Simulation summary

At the r2SCAN+rVV10 level, melt-quenched amorphous Zn-Si-W-In-O (cation ratio Zn:Si:W:In = 44:30:20:6) (remark: a learned potential made the glass) shows a density of 4.89 g/cm³.
According to r2SCAN+rVV10, amorphous Sn66Si27Zn7 oxide (remark: a learned potential made the glass) has a density of 5.27 g/cm³.
At the HSE06 level, a niobium-on-tantalum substitution (Nb_Ta) in melt-quenched amorphous Ta2O5 (remark: this method failed its lab check; a learned potential made the glass; often metastable) shows a standard deviation over sites of the transition level above valence band (-1/-2) of 0.25 eV.
According to HSE06, a carbon-on-oxygen substitution (C_O) in melt-quenched amorphous ZrSiO4 (⟨…⟩ over sites) (remark: this method failed its lab check; a learned potential made the glass) has a transition level above valence band (+2/+1) of 3.07 eV, a transition level below conduction band (+2/+1) of 2.50 eV, a transition level above valence band (+1/0) of 3.32 eV, a transition level below conduction band (+1/0) of 2.25 eV, a transition level above valence band (0/-1) of 3.80 eV and a transition level below conduction band (0/-1) of 1.77 eV.
At the r2SCAN+rVV10 level, amorphous Si54Ge22Ti16B8 oxide (remark: a learned potential made the glass; the cells have voids) shows a longitudinal speed of sound of 4.91 km/s and a transverse speed of sound of 2.87 km/s.
At the a learned potential level, melt-quenched amorphous Si28.9Sc3.1Ti2.8O59.3N5.9 shows a density of 2.430 g/cm³, a number density of 69.107 atoms/nm³ and a mean coordination of the cations of 4.133.
At the HSE06 level, a fluorine-on-oxygen substitution (F_O) in melt-quenched amorphous Ga2O3 (remark: this method missed its lab check; a learned potential made the glass; only 2 of 6 sites gave a value) shows a standard deviation over sites of the vertical level above valence band (charge 0 to +1) of 0.49 eV.
At the r2SCAN+rVV10 level, melt-quenched amorphous Si33.8Al6.4O24.5N35.2 (remark: a learned potential made the glass; this method failed its lab check; its conductivities tend to be low) shows a Allen-Feldman thermal conductivity at 300 K of 1.27 W/(m K) and a thermal diffusivity at 300 K of 0.614 mm²/s.
At the r2SCAN+rVV10 level, amorphous Si36H35C29 at 2.078 g/cm³ (remark: a learned potential made the glass; this method failed its lab check; its conductivities tend to be low) shows a Allen-Feldman thermal conductivity (600 K) of 0.928 W/(m K).
At the r2SCAN with HSE06's shift level, amorphous Si71Al29 oxynitride with 33% N (remark: a learned potential made the glass) shows a calculated Tauc gap of 5.400 eV and a refractive index at 633 nm of 1.697.
At the HSE06 level, F on O's site in amorphous Sc2O3 (mean over sites, Fermi level at the valence band's top, against F2 molecules and O2 molecules) (remark: this method failed its lab check; a learned potential made the glass) shows a formation energy (charge +1) of -3.73 eV.
According to r2SCAN with HSE06's shift, melt-quenched amorphous Se-Si (28 at.% Si, balance Se) (remark: a learned potential made the glass) has a refractive index at 1550 nm of 2.157.
According to r2SCAN+rVV10, amorphous Si65Ge15B11La9 oxide (remark: a learned potential made the glass) has a Cahill-Pohl minimum thermal conductivity at 300 K of 0.87 W/(m K), a Cahill-Pohl minimum thermal conductivity at high temperature of 0.96 W/(m K), a longitudinal speed of sound of 4.85 km/s and a transverse speed of sound of 2.78 km/s.
According to r²SCAN, a-Co-Hf-Ni-Fe (18 at.% Hf, 17 at.% Ni and 12 at.% Fe, balance Co) (remark: a learned potential made the glass; this method failed its lab check) has a vibrational thermal conductivity at 300 K of 0.62 W/(m K).
At the r²SCAN level, an oxygen self-interstitial (O_i) in melt-quenched amorphous La2O3 (⟨…⟩ over sites) (remark: the same calculation in HSE06 failed its lab check; a learned potential made the glass) shows a transition level above valence band (+1/0) of 0.23 eV, a transition level above valence band (0/-1) of 1.03 eV, a transition level above valence band (-1/-2) of 0.44 eV and a transition level above valence band (0/-2) of 0.73 eV.
According to r2SCAN+rVV10, melt-quenched amorphous Si-Ba-O (cation ratio Si:Ba = 91:9) (remark: a learned potential made the glass) has a density of 2.62 g/cm³.